| crystal | case | functional | remark | result |
|---|---|---|---|---|
| fcc Ir Σ7 (321)[-111] symmetrical tilt boundary containing Al | one solute atom per 0.83 nm² | DFT (PBEsol) | only its sign in r2SCAN was checked against measurements | Rice-Wang change in the work of separation per solute atom (negative if embrittling) (solute left where the cleavage finds it) -0.43 eV |
| S at the Ru(0001)/Ti(0001) coincidence interface | one solute atom per 1.01 nm², matched at 16:13 surface cells, rotated by 13.9°, Ti strained by 2.2% and 2.2% | RPBE | the same calculation in r2SCAN missed its lab check; an idealized interface, with no sites tried inside the Ti; the conductor would break within itself first | Rice-Wang change in the work of separation per solute atom (negative if embrittling) (solute on the Ti fracture surface) -2.81 eV |
| Cr at the Σ5 (310)[001] symmetric tilt grain boundary in bcc Mo | one solute atom per 0.78 nm² | DFT (PBEsol) | only its sign in r2SCAN was checked against measurements | Rice-Wang change in the work of separation per solute atom (negative if embrittling) (solute at its most stable site on either fracture surface) 0.09 eV |
| interstitial F in the Σ5 (210)[001] symmetric tilt GB of CaF2-structured NiSi₂ | one solute atom per 1.30 nm² | DFT (PBEsol) | not checked against measurements; it's nearly two separate defects in one place; the cut leaves faces that lie above the crystal's plain ones; a host atom has crossed to the other face | Rice-Wang change in the work of separation per solute atom (negative if embrittling) (solute left where the cleavage finds it) -0.84 eV |